Computed values

Calculations on O on F's site in AgBiF4 (space group P4/mmm) (in the growth that favours it most) with r2SCAN with HSE06 band edges (remark: further charges may be stable) yield a defect formation energy with E_F halfway between the VBM and CBM of 1.42 eV. With r²SCAN, we obtain for Ge4 Ir1 Pt3 Y2 (space group P-4m2) a principal EFG component V_zz at the Ir site of -12.4 ×10²¹ V/m², an EFG asymmetry parameter η at the Ir site of 0.00, a magnitude of the Ir quadrupole coupling constant of 246 MHz and a highest-frequency Ir NQR line of 123 MHz. Calculations on RbFeIrO6 (space group C2) with r2SCAN+U yield a principal EFG component V_zz at the Ir site of -20.2 ×10²¹ V/m², an EFG asymmetry parameter η at the Ir site of 0.91, a magnitude of the Ir quadrupole coupling constant of 399 MHz and a highest-frequency Ir NQR line of 226 MHz. Calculations on chromium on the silicon site (Cr_{Si}) in K1 P3 Si2 (space group C2/c) (crystallographic site 8f, atomic coordinates (0.22, 0.44, 0.63)) with DD-RSH-CAM (remark: further charges may be stable) yield an E(0/+1) - E_VBM of 0.35 eV, an E_CBM - E(0/+1) of 1.55 eV, an E(−1/0) - E_VBM of 1.03 eV and an E_CBM - E(−1/0) of 0.87 eV. With r²SCAN, we obtain for Pt1 Si1 Zr4 (space group P4/mcc) a heat of formation of -0.80 eV per atom. Calculations on sulfur on the oxygen site (S_{O}) in Li2W2O7 (lithium ditungstate) (space group P-1) (Wyckoff position 2i (0.08, 0.71, 0.87), at the chemical potential limit that most favours the defect) with r2SCAN with HSE06 band edges (remark: further charges may be stable) yield a defect formation energy ΔH_D,q (q = +1, E_F = E_V) of -0.55 eV. With r2SCAN with HSE06 band edges, we obtain for thulium on the lithium site (Tm_{Li}) in trirutile-type lithium hexafluorogermanate (in the growth regime where the defect forms most readily) a defect formation energy with E_F halfway between the VBM and CBM of 1.26 eV. With r²SCAN, we obtain for Ga1 Ir1 O4 (space group I41md) a size of the spin moment per iridium atom with spin-orbit interaction included of 0.38 Bohr magnetons. Calculations on Ir1 Pd1 Rh1 Ta1 (space group Pmmm) with r²SCAN yield a principal EFG component V_zz at the Ir site of 8.00 ×10²¹ V/m², an EFG asymmetry parameter η at the Ir site of 0.84, a magnitude of the Ir quadrupole coupling constant of 158 MHz, a highest-frequency Ir NQR line of 87.7 MHz and an EFG asymmetry parameter η at the Pd site of 0.06. Calculations on FePO4·H2O (space group C2/c) with r2SCAN+U yield a Fe root mean square displacement (1D RMSD) at 298 K of 0.075 angstrom, a H root mean square displacement (1D RMSD) at 298 K of 0.145 angstrom, a P root mean square displacement (1D RMSD) at 298 K of 0.070 angstrom and an O root mean square displacement (1D RMSD) at 298 K of 0.092 angstrom. Calculations on Co1 Cu1 Ni2 (space group R-3m) with r2SCAN + SOC yield a MAE per unit volume of 0.61 MJ/m³, a magnetic anisotropy energy (MAE) of 0.055 meV per magnetic atom, an anisotropy field of 1.8 T, a magnetic hardness parameter √(K/(μ₀M_s²)) of 1.01 and an upper bound on (BH)_max of 149 kJ/m³. With r2SCAN+rVV10, we obtain for tetragonal AgLaOS(001) on top of cubic ScN(100) an ideal work of separation of 0.95 J/m^2 and an interface dipole barrier of 1.36 eV. With r2SCAN+rVV10 and r2SCAN, we obtain for Ag2 Al1 In1 Te4 (space group I-4) a hole-polaron mass m_pol of 0.48 mₑ. With r2SCAN + SOC, we obtain for Fe1 Ga2 Ir2 Mg1 Ti2 (space group P-4m2) a MAE per unit volume of 0.50 MJ/m³ and a magnetic anisotropy energy (MAE) of 0.36 meV per magnetic atom. Calculations on Ag2CrV2S6 (space group C2/m) with r2SCAN + SOC yield a Cr orbital magnetic moment (spin quantization axis along [1 0 0.15]) of -0.016 Bohr magnetons and a Cr orbital magnetic moment (spin quantization axis along [0.07 0 1]) of -0.012 Bohr magnetons. With r²SCAN, we obtain for V6Au (space group R-3) a principal EFG component V_zz at the Au site of 3.73 ×10²¹ V/m² and an EFG asymmetry parameter η at the Au site of 0.00. With r²SCAN, we obtain for Ag2 S3 Te1 (space group Cc) an Ag root mean square displacement (1D RMSD) at 0 K of 0.058 angstrom, a Te root mean square displacement (1D RMSD) at 0 K of 0.042 angstrom and a S root mean square displacement (1D RMSD) at 0 K of 0.058 angstrom. Calculations on Cr2 N1 Ru2 (space group R-3m) with r2SCAN + SOC yield a MAE per unit volume of 0.21 MJ/m³ and a magnetic anisotropy energy (MAE) of 0.038 meV per magnetic atom. With r2SCAN+rVV10 with HSE06 band edges, we obtain for sulfur on the oxygen site (S_{O}) in Ba4 O3 (space group P-43m) (in the growth regime where the defect forms most readily) a defect formation energy ΔH_D,q (q = 0, E_F = E_V) of 0.78 eV and a defect formation energy ΔH_D,q (q = -1, E_F = E_V) of 1.40 eV. Calculations on BiCuOTe (bismuth copper oxytelluride) (space group P4/nmm) with r2SCAN + SOC (remark: The undoped crystal's own electrons and holes change the coefficient by 10 μV/K or more up to 10²⁰ per cm³ at 300 K, up to 10²⁰ at 600 K and up to 10²¹ at 900 K, and the second set's often at heavier doping and lower temperature too. Those values, of which some even have their sign reversed, hang on the overlap, and on giving electrons and holes the same relaxation time. r2SCAN can close a real gap. HSE06 gives these bands a gap of 0.20 eV) yield an intrinsic a-axis thermopower at 900 K of 0 μV K⁻¹. With PBE0, we obtain for Sr on La's site next to Sr on La's site in rhombohedral LaAlO3 (space group R-3c) (remark: the host may rearrange around Sr_La–Sr_La(+2); the host may rearrange around Sr_La–Sr_La(+1)) an E(+1/+2) - E_VBM of 0.37 eV. Calculations on YRh2IrGa4 (space group R-3m) with r²SCAN yield a magnitude of the Ir quadrupole coupling constant of 52.4 MHz and a highest-frequency Ir NQR line of 26.2 MHz. With r2SCAN with HSE06 band edges, we obtain for V on Y's site in Y2Si2O7 (space group P21/m) (remark: further charges may be stable) an E(+1/+2) - E_VBM of 1.42 eV, an E_CBM - E(+1/+2) of 5.65 eV, an E(0/+1) - E_VBM of 2.51 eV, an E_CBM - E(0/+1) of 4.56 eV, an E(−1/0) - E_VBM of 4.31 eV and an E_CBM - E(−1/0) of 2.77 eV. Calculations on Mo1 O6 Sc2 (space group P42/mnm) (at 300 kelvin) with r²SCAN yield an intragrain lattice thermal conductivity along a for a grain size of 100 nm of 4.3 W/m·K, an intragrain lattice thermal conductivity along b for a grain size of 100 nm of 4.3 W/m·K and an intragrain lattice thermal conductivity along c for a grain size of 100 nm of 4.0 W/m·K. With r2SCAN+rVV10, we obtain for a Cd(0001)/C(0001) (graphite type) stack (remark: this method failed its lab check) an ideal work of separation of 0.45 J/m^2 and a work of adhesion (lesser of the work of separation and twice the metal surface energy) of 0.45 J/m^2. Calculations on Cu1 Mg4 O5 (space group I4/mmm) with r²SCAN yield a Curie temperature (Tc) of 199 K. Calculations on Ni2AuSn2Sb2 (space group R-3m) with r²SCAN yield a magnitude of the Au quadrupole coupling constant of 216 MHz and a highest-frequency Au NQR line of 108 MHz. Calculations on Ag3 Au2 In2 (space group C2/m) with r²SCAN yield a principal EFG component V_zz at the Au site of 4.34 ×10²¹ V/m², an EFG asymmetry parameter η at the Au site of 0.27, a magnitude of the Au quadrupole coupling constant of 57.4 MHz and a highest-frequency Au NQR line of 29.1 MHz. With r²SCAN, we obtain for Mo2 Os1 Ta6 (space group C2/m) a magnitude of the Os quadrupole coupling constant of 109 MHz and a highest-frequency Os NQR line of 54.4 MHz. Calculations on Sc2Fe (space group C2/m) with r²SCAN yield a mean spins by Hirshfeld partitioning (Fe) of 2.02 μB. Calculations on holes in CdI2-type nickel(IV) oxide with HSE06 + SOC yield a Seebeck coefficient (1e+18 cm⁻³ doping, 300 K) of 751 μV K⁻¹, a Seebeck coefficient (1e+19 cm⁻³ doping, 300 K) of 552 μV K⁻¹, a Seebeck coefficient (1e+20 cm⁻³ doping, 300 K) of 354 μV K⁻¹ and a Seebeck coefficient (1e+21 cm⁻³ doping, 300 K) of 158 μV K⁻¹. With r²SCAN, we obtain for the Mössbauer signal from 197Au nuclei in Au2 Ba1 Y1 (space group P4/mmm) a quadrupolar splitting for Au of -0.75 mm/s, a principal EFG component V_zz at the Au site of -7.06 ×10²¹ V/m² and an EFG asymmetry parameter η at the Au site of 0.00.